gallium nitride (GaN), Na_Ga center, charge +1, spin 3/2, about C3v symmetry, nucleus: Ga with 4 N at 1.94 to 1.95 Å, 3.45 Å from the atom with the most spin, mean of 3 alike by DD-PBE0 on HSE06 geometries (remark: the sign means little, as η is near 1) → ⁶⁹Ga quadrupole coupling constant 2.16 MHz